When tetragonal lithium borocarbide (LiBC) in I4/mcm is calculated with r²SCAN+rVV10, the calculated energy gap is 1.02 eV.
We ran HSE06 on hexagonal germanium selenide (GeSe) in P63mc and found that its calculated energy gap is 1.78 eV. When GeSe (orthorhombic, Pnma) is measured, the band gap is 1.16 eV.
When orthorhombic BaAuC8 in Pmmm is calculated with r²SCAN+rVV10, the calculated energy gap is 0.00 eV.
When rhombohedral BaHf(BO3)2 in R-3c is calculated with HSE06, the calculated energy gap is 6.59 eV.
We ran HSE06 on orthorhombic cadmium orthosilicate (Cd2SiO4) in Fddd and found that its calculated energy gap is 3.21 eV.
When trigonal LaBiSbI3 in P3 is calculated with HSE06, the calculated energy gap is 1.03 eV.
When trigonal hafnium molybdate in P-31c is calculated with r2SCAN, the calculated energy gap is 3.67 eV.
When triclinic CdPd7BrF15 in P1 is calculated with r²SCAN0, the calculated energy gap is 3.86 eV.